We ran r²SCAN+rVV10 on the reaction Ga-O + NH3 → Ga-NH2 + H-O of one molecule with one Ga-O bond in amorphous Ga$_2$O$_3$ network (attack on the Ga of an GaO4 unit at one 1.78 Å bond chosen for a low saddle point, leaving O shared by 2 Ga with a bridging angle of 140°) (remark: a learned potential made the glass; other bonds change too) and found that its ΔZPE of the pre-reaction complex (vs. free molecule + bare glass) is 0.17 eV.
When the reaction Ge-S + NH3 → Ge-NH2 + H-S of one molecule with one Ge-S bond in amorphous GeS$_2$ network (attack on the Ge of an GeS3 unit at one 2.15 Å bond chosen for a low saddle point, leaving S shared by 2 Ge with a bridging angle of 105°) is calculated with r²SCAN+rVV10 (remark: a learned potential made the glass), the ΔZPE of the pre-reaction complex (vs. free molecule + bare glass) is 0.12 eV.
When the reaction Si-O + H2 → Si-H + H-O of one molecule with one Si-O bond in amorphous ZrSiO$_4$ network (one scissile bond (1.59 Å, chosen for a low TS), attacked Si center bound to 4 O, leaving-group O to 1 Si and 1 Zr at 126° to the scissile bond) is calculated with r²SCAN+rVV10 (remark: a learned potential made the glass), the ΔZPE of the pre-reaction complex (vs. free molecule + bare glass) is 0.13 eV.
When the reaction Si-Si + HCl → Si-Cl + H-Si of one molecule with one Si-Si bond in SiOₓ glass (x = 1.75, simulated as Si$_{40}$O$_{70}$) (reaction at one typical bond 2.38 Å long, with 3 O and 1 Si around the attacked silicon and 3 O and 1 Si around the outgoing one, whose remaining bonds lie 107°, 108° and 118° from the reacting bond) is calculated with r²SCAN+rVV10 (remark: the glass is a bond-switching model), the ΔZPE of the pre-reaction complex (vs. free molecule + bare glass) is 0.06 eV and the zero-point contribution to the energy of reaction (referenced to the isolated molecule and pristine glass) is 0.13 eV.
We ran r²SCAN+rVV10 on the reaction La-O + NH3 → La-NH2 + H-O of one molecule with one La-O bond in amorphous La$_2$Si$_2$O$_7$ network (at a representative 2.68 Å La–O bond, with the attacked La coordinated by 7 O, and the leaving O by 1 Si and 3 La at 88°, 102° and 105° to that bond) (remark: a learned potential made the glass; other bonds change too; includes a lasting rearrangement of the glass) and found that its ΔZPE of the pre-reaction complex (vs. free molecule + bare glass) is 0.16 eV and its zero-point contribution to the energy of reaction (referenced to the isolated molecule and pristine glass) is 0.08 eV.
When the reaction Si-O + NH3 → Si-NH2 + H-O of one molecule with one Si-O bond in amorphous Y$_2$Si$_2$O$_7$ network (at one 1.61 Å bond chosen for a low-energy saddle point, where the Si under attack has 4 O neighbours and the leaving O has 1 Si and 2 Y, its other bonds lying at 88° and 141° to this one) is calculated with r²SCAN+rVV10 (remark: a learned potential made the glass; other bonds change too), the ΔZPE of the pre-reaction complex (vs. free molecule + bare glass) is 0.15 eV.
We ran r²SCAN+rVV10 on the reaction La-O + H2O → La-OH + H-O of one molecule with one La-O bond in amorphous La$_2$O$_3$ network (one site picked for a low TS, d(La–O) = 2.45 Å, CN(attacked La) = 6 O, CN(leaving O) = 4 La, ∠La–O–La = 91°, 102°, 152° to the bond) (remark: a learned potential made the glass; other bonds change too) and found that its ΔZPE of the pre-reaction complex (vs. free molecule + bare glass) is 0.07 eV.
When the reaction Si-H + H2S → Si-SH + H2 of one molecule with one Si-H bond in a-Si:H with 10 at.% H (H$_{12}$Si$_{108}$ model) (one 1.5 Å bond taken for a low-energy product, attacked Si (1 H and 3 Si neighbours) and leaving H (1 Si neighbours)) is calculated with r²SCAN+rVV10 (remark: a learned potential made the glass; other bonds change too; some cells of the glass have a lower form), the ΔZPE of the pre-reaction complex (vs. free molecule + bare glass) is 0.07 eV.